Calculations on Mg4ZnSe5 (Cmc21) with r2SCAN yield a heat of formation of -1.34 eV atom⁻¹.
Calculations on Sr3Ga2P4 (Pnnm) (bands: hse06, direction: fastest, kelvin: 600, field: 100, length: 50) with ensemble Monte Carlo (on r2SCAN's valleys corrected by HSE06) yield a drift velocity of electrons at 600 K in an electric field of 100 kV/cm of 1.07 10⁷ cm/s, an average electron energy at 100 kV/cm and 600 K of 0.234 eV, an average electron velocity over the first 50 nm at 100 kV/cm and 600 K of 1.11 10⁷ cm/s and a μe along the field (Monte Carlo, 600 K) of 130 cm²/Vs.
With r2SCAN, we obtain for the NdAg8Zn4(301) surface (I4/mmm) a specific surface energy of 1.11 J/m^2.
Calculations on LuInO3 (P63cm) (temperature: 300) with Boltzmann equation in PET-MAD, on a structure that the potential relaxed and DFT didn't yield a MLIP-BTE ⟨κ_lat⟩ at 300 K of 8.41 W m-1 K-1, a largest eigenvalue of the κl tensor at 300 K (MLIP + BTE) of 10.22 W m-1 K-1, a phonon thermal conductivity κph in the direction where it is lowest, from the Boltzmann equation with an ML potential at 300 K of 7.51 W m-1 K-1, a κL anisotropy (max/min) at 300 K from the phonon BTE with an ML potential of 1.36, a κL,avg (300 K, isotopically pure, BTE, MLIP) of 8.50 W m-1 K-1 and a mean ratio of phonon linewidth to phonon frequency at 300 K from the Boltzmann equation with MLIP force constants of 2.10 %.